## baddeleyite-type HfO2, Sn-In pair (SnHf–InHf)
DFT-HSE06 results
binding energy (positive if they attract) (In_Hf(0) + Sn_Hf(0) → In_Hf–Sn_Hf(0)): 0.04 eV
binding energy (positive if they attract) (In_Hf(-1) + Sn_Hf(0) → In_Hf–Sn_Hf(-1)): 0.06 eV
binding energy (positive if they attract) (In_Hf(-1) + Sn_Hf(-2) → In_Hf–Sn_Hf(-3)): -0.22 eV

## monoclinic Ga2O3, S-Li pair (SO–LiGa)
DFT-HSE06 results
remark: Li_Ga–S_O(+4) has rearranged away from the named sites
binding energy (positive if they attract) (Fermi level at mid-gap): 2.30 eV

## HfZrO4 in Pc, La on Zr's site next to Ta on Hf's site, an ordered alloy
DFT-r2SCAN results
remark: some electrons of La_Zr–Ta_Hf(-4) may be the host's own; some electrons of Ta_Hf(-3) may be the host's own
binding energy (positive if they attract) (La_Zr(-1) + Ta_Hf(-3) → La_Zr–Ta_Hf(-4)): 0.05 eV

## 4H-CSi in #186, H-S pair (H_i–S_C)
DFT-HSE06 results
binding energy (positive if they attract) (Fermi level at mid-gap): 1.29 eV
binding energy (positive if they attract) (Fermi level at the conduction band's bottom): 0.75 eV
binding energy (positive if they attract) (between neutral defects): 2.70 eV

## AsGa, H-N pair (H_i–N_As)
DFT-HSE06 results
remark: the host may rearrange around N_As–H_i(-1)
binding energy (positive if they attract) (N_As(0) + H_i(-1) → N_As–H_i(-1)): 1.06 eV

## corundum (Al2O3), Mg-F pair (MgAl–FO)
DFT-HSE06 results
binding energy (positive if they attract) (Fermi level at the valence band's top): 0.10 eV
binding energy (positive if they attract) (Fermi level at mid-gap): 0.78 eV
binding energy (positive if they attract) (Fermi level at the conduction band's bottom): -0.12 eV
binding energy (positive if they attract) (between neutral defects): 8.14 eV

## α-quartz SiO2 in P3221, F on O's site next to interstitial H
DFT-HSE06 results
binding energy (positive if they attract) (Fermi level at the valence band's top): -0.65 eV
binding energy (positive if they attract) (Fermi level at mid-gap): 1.18 eV
binding energy (positive if they attract) (Fermi level at the conduction band's bottom): -0.55 eV

## AlN, Zn-C pair (ZnAl–CN)
PBE0 results
binding energy (positive if they attract) (C_N(0) + Zn_Al(0) → C_N–Zn_Al(0)): 1.13 eV
binding energy (positive if they attract) (C_N(0) + Zn_Al(-1) → C_N–Zn_Al(-1)): 0.56 eV
binding energy (positive if they attract) (C_N(-1) + Zn_Al(-1) → C_N–Zn_Al(-2)): -0.70 eV

## monoclinic ZrO2 in P21/c, Nb on Zr's site next to a vacancy of Zr
DFT-HSE06 results
remark: v_Zr can rearrange into a lower defect
binding energy (positive if they attract) (Fermi level at mid-gap): 1.19 eV
binding energy (positive if they attract) (Fermi level at the conduction band's bottom): -0.44 eV

## GaN, Ga-Fe pair (Ga_i–Fe_Ga)
DFT-HSE06 results
remark: Fe_Ga–Ga_i(+1) has rearranged away from the named sites
binding energy (positive if they attract) (Fe_Ga(0) + Ga_i(+1) → Fe_Ga–Ga_i(+1)): 3.41 eV

## InGaZnO4 in P2/m, N on O's site next to a vacancy of In, an ordered alloy
PBE0 results
remark: the host may rearrange around v_In(0)
binding energy (positive if they attract) (N_O(0) + v_In(0) → N_O–v_In(0)): 3.17 eV

## bixbyite In2O3 in Ia-3, C on O's site next to F on O's site
PBE0 results
remark: the host may rearrange around C_O–F_O(+5); C_O–F_O(+5) may not be converged; the host may rearrange around C_O(+4)
binding energy (positive if they attract) (C_O(+4) + F_O(+1) → C_O–F_O(+5)): -1.15 eV

## Si, S-Pt pair (SSi–PtSi)
DFT-r2SCAN results
binding energy (positive if they attract) (Pt_Si(0) + S_Si(+2) → Pt_Si–S_Si(+2)): 1.23 eV
binding energy (positive if they attract) (Pt_Si(0) + S_Si(+1) → Pt_Si–S_Si(+1)): 1.33 eV
binding energy (positive if they attract) (Pt_Si(-1) + S_Si(+1) → Pt_Si–S_Si(0)): 1.46 eV